Computed values

## single Ru adatom on the Cu(111) surface whose outermost layer is one-quarter Ti
transition-state theory on r2SCAN+rVV10 results
remark: not checked against measurements; the added element's arrangement is assumed; the prefactor is assumed, and may be tenfold off
surface exchange rate per path for the adatom at 25 °C: 19000 s⁻¹
surface exchange rate per path for the adatom at 100 °C: 930000 s⁻¹
surface exchange rate per path for the adatom at 250 °C: 7.8e+07 s⁻¹
surface exchange rate per path for the adatom at 400 °C: 9.2e+08 s⁻¹

## single Ru adatom on a 1-ML pseudomorphic Cu overlayer on Pt(111)
transition-state theory on RPBE with r2SCAN+rVV10's prefactor results
remark: not checked against measurements; the adatom is metastable, as it's lower once it enters or rearranges the surface; it's partly embedded in the top layer; functionals disagree on its spin; the added element's arrangement is assumed; the prefactor is assumed, and may be tenfold off; only a scale, as the barrier is under 3 kT
surface exchange rate per path for the adatom at 25 °C: 8.2e+11 s⁻¹
surface exchange rate per path for the adatom at 100 °C: 1.1e+12 s⁻¹
surface exchange rate per path for the adatom at 250 °C: 1.6e+12 s⁻¹
surface exchange rate per path for the adatom at 400 °C: 1.9e+12 s⁻¹

## single manganese atom on the (100) face of aluminum
transition-state theory on r2SCAN+rVV10 results
remark: this method missed its lab check on barriers; the prefactor is assumed, and may be tenfold off
surface exchange rate per path for the adatom at 25 °C: 5.1e+07 s⁻¹
surface exchange rate per path for the adatom at 100 °C: 5.3e+08 s⁻¹
surface exchange rate per path for the adatom at 250 °C: 7.8e+09 s⁻¹
surface exchange rate per path for the adatom at 400 °C: 3.5e+10 s⁻¹

## a single Co adatom on Mo(211)
transition-state theory on RPBE with r2SCAN+rVV10's prefactor results
remark: the same calculation in r2SCAN+rVV10 missed its lab check on barriers; functionals disagree on its spin; the prefactor is assumed, and may be tenfold off
surface exchange rate per path for the adatom at 25 °C: 4.3e-11 s⁻¹
surface exchange rate per path for the adatom at 100 °C: 1.6e-06 s⁻¹
surface exchange rate per path for the adatom at 250 °C: 0.25 s⁻¹
surface exchange rate per path for the adatom at 400 °C: 190 s⁻¹

## single Cu adatom on a 1-ML pseudomorphic Ru overlayer on W(110)
transition-state theory on PBEsol results
remark: not checked against measurements; the clean slab's structure differs between functionals; the added element's arrangement is assumed; the prefactor is assumed, and may be tenfold off
surface exchange rate per path for the adatom at 25 °C: 3.1e-05 s⁻¹
surface exchange rate per path for the adatom at 100 °C: 0.085 s⁻¹
surface exchange rate per path for the adatom at 250 °C: 710 s⁻¹
surface exchange rate per path for the adatom at 400 °C: 110000 s⁻¹

## single Ta atom adsorbed on the Au(111) surface at a biaxial tensile strain of 3%
transition-state theory on r2SCAN+rVV10 results
remark: not checked against measurements; a lower site may have been missed; the adatom is metastable, as it's lower once it enters or rearranges the surface; the prefactor is assumed, and may be tenfold off; only a scale, as the barrier is under 3 kT
surface exchange rate per path for the adatom at 25 °C: 3.5e+12 s⁻¹
surface exchange rate per path for the adatom at 100 °C: 4.9e+12 s⁻¹
surface exchange rate per path for the adatom at 250 °C: 7.8e+12 s⁻¹
surface exchange rate per path for the adatom at 400 °C: 1.1e+13 s⁻¹

## a single Nb adatom on Ag(100)
transition-state theory on r2SCAN+rVV10 results
remark: this method missed its lab check on barriers; the prefactor is assumed, and may be tenfold off
surface exchange rate per path for the adatom at 25 °C: 790 s⁻¹
surface exchange rate per path for the adatom at 100 °C: 65000 s⁻¹
surface exchange rate per path for the adatom at 250 °C: 1e+07 s⁻¹
surface exchange rate per path for the adatom at 400 °C: 1.6e+08 s⁻¹